{"compound": "gallium arsenide", "system": "Ga antisite on the As site, charge +1, spin 3/2, about Td symmetry, nucleus: Ga with 4 Ga at 2.56 to 2.59 Å, part of the defect and with the most spin", "method": "r²SCAN on HSE06 geometries", "remark": "the ground state is unsure; the isotropic part lacks core polarization; in a test radical the isotropic part was over 25% off the all-electron value", "isotropic ⁶⁹Ga hyperfine coupling a [MHz]": -154, "axial ⁶⁹Ga hyperfine coupling b (A∥ = a + 2b) [MHz]": 0.00}
{"compound": "CH3CNC* dissociation to CH2CNC* + H* at the (10-15) surface of ruthenium", "method": "harmonic transition-state theory on r²SCAN+rVV10//rev-vdW-DF2", "remark": "the same calculation in rev-vdW-DF2 missed its lab check on barriers", "log10 of the forward rate constant in s⁻¹ (200 °C)": 8.5, "log10 of the forward rate constant in s⁻¹ (300 °C)": 9.2, "log10 of the forward rate constant in s⁻¹ (400 °C)": 9.6, "log10 of the backward rate constant in s⁻¹ (300 °C, per site at unit coverages)": 7.3}
{"compound": "clean amorphous InGaZnO4 surface", "system": "Si atom (in C3H9Si; bonded to 3 C, and to O of the surface) of reacted SiMe3Cl (split into C3H9Si (on O) and Cl (on Zn)), adsorption density 0.86 nm⁻²", "method": "HSE06 ΔSCF on r²SCAN+rVV10 geometries", "remark": "its lab check passed, but had no case like this; one small patch, and a learned potential made the glass; other products may be lower", "core-level Si 2p3/2 binding energy (from the vacuum level of the adsorbate-free surface, calibrated to one measured line) [eV]": 107.04}
{"compound": "bare Cu(111)", "system": "reaction HfCp(NMe2)3 → C11H22HfN3* + H* (by C-H scission; HfCp(NMe2)3 = (cyclopentadienyl)tris(dimethylamido)hafnium) at a full inhibitor layer of trichloro(propyl)silane (bound by Si(nPr)Cl3 → SiC3H7Cl2* + Cl*; 2.0 per nm²), 1.48 nm² cell", "method": "r²SCAN+rVV10", "remark": "not checked against measurements; the inhibitors move aside, over an unknown barrier", "transition-state energy (relative to the separated reactants) [eV]": 0.06, "activation barrier (from the adsorbed state) [eV]": 0.91, "shift of the transition-state energy by the inhibitor (inhibited less uninhibited surface, each at its best site) [eV]": 0.71}